RbTe₂O₆ (space group Fd3̄m) by DFT (r2SCAN) → occupation n_4p per Rb atom 6.0, occupied Rb 4p band center relative to the Fermi level -11.32 eV, occupation n_5s per Te atom 0.9, occupied Te 5s band center relative to the Fermi level -10.97 eV, occupation n_5p per Te atom 1.3, occupied Te 5p band center relative to the Fermi level -8.06 eV
Ti₂TaNbC₄ (space group P2/m) by DFT (r2SCAN) → calculated SOC-corrected band gap 0.00 eV
C₈H₇BrN₄ (space group Pca2₁) by r2SCAN+rVV10 → average atomic basin volume of carbon from Bader analysis 10.0 Å3, average atomic basin volume of hydrogen from Bader analysis 6.3 Å3, average atomic basin volume of nitrogen from Bader analysis 12.9 Å3, average atomic basin volume of bromine from Bader analysis 37.9 Å3
K₃BeF₅ (space group I4/mcm) by r2SCAN shifted to the HSE06 gap → lowest photon energy with direct absorption coefficient α_dir ≥ 1 μm⁻¹ 8.74 eV, calculated E_onset − Eg 0.10 eV, lowest photon energy with direct absorption coefficient α_dir ≥ 10 μm⁻¹ 10.41 eV, direct-transition absorption coefficient α(589 nm) 0.00 per μm, ideal PCE at 0.5 μm absorber thickness (direct transitions only) 0.0 %
AgAu₆Ga (space group Amm2) by DFT (r2SCAN) → imaginary part of the interband dielectric function at 0.5 eV 93, imaginary part of the interband dielectric function at 0.75 eV 68, imaginary part of the interband dielectric function at 1 eV 54, imaginary part of the interband dielectric function at 1.25 eV 27, imaginary part of the interband dielectric function at 1.5 eV 15, imaginary part of the interband dielectric function at 2 eV 8.2
Np₂Se (space group P3̄m1) by DFT (r2SCAN) → volume per atom 20 Å³ per atom
Li4MnNbW2O12 (space group P1) by hybrid DFT (HSE06) → calculated SOC-corrected band gap 2.12 eV
KNa₂LiH₄ (space group Cmcm) by DFT (r2SCAN) → electron effective mass me* along the b direction 0.42 m_e, c-axis electron effective mass 0.79 m_e, electron m* (∥ a) 0.86 m_e
Sr₂Au₄AlGe₃ (space group P4̄m2) by DFT (r2SCAN) → mean net atomic charge of Sr from Bader analysis 1.43 e, mean net atomic charge of Au from Bader analysis -1.16 e, mean net atomic charge of Al from Bader analysis 1.57 e, mean net atomic charge of Ge from Bader analysis 0.07 e
CaPd₄ZnSn₂ (space group R3̄m) by DFT (r2SCAN) → D(EF) 0.37 per eV per atom
UNi2As2 (space group P4/nmm) by DFT (r2SCAN) → mean net atomic charge of U from Bader analysis 1.61 e, mean net atomic charge of Ni from Bader analysis -0.18 e, mean net atomic charge of As from Bader analysis -0.63 e
Ba₂CaGa₂As₄ (space group C2/m) by r2SCAN+rVV10 → elastic constant C11 76.6 GPa, elastic constant C12 23.7 GPa, elastic constant C13 24.5 GPa, elastic constant C22 96.6 GPa, elastic constant C23 30.7 GPa, elastic constant C33 90.2 GPa
TmSc₂Cu (space group Pnma) by DFT (r2SCAN) → mean net atomic charge of Cu from Bader analysis -2.60 e
BaIr₂GaP (space group I4mm) by DFT (r2SCAN) (remark: metallic, and in good metals electrons carry most of the heat) → K/G 1.54, longitudinal sound velocity 3.89 km/s, transverse sound velocity 2.29 km/s, average sound speed v_avg 2.54 km/s, ΘD 275 K, minimum lattice thermal conductivity 0.62 W/(m·K)
Ca₂Cu₃Si₅ (space group Ibam) by DFT (r2SCAN) → product of resistivity and electron mean free path along the least favourable axis 106 ×10⁻¹⁶ Ω m²
PuRh₂Au (space group P4/mmm) by DFT (r2SCAN) → product of resistivity and electron mean free path along the least favourable axis 14.9 ×10⁻¹⁶ Ω m², transport spin polarization -5 %